Calculated properties

Cu5SbCl12 [C2/m] by r2SCAN+rVV10 -> b-axis electron effective mass 16 mₑ, electron m* at 2° relative to the c axis 19 mₑ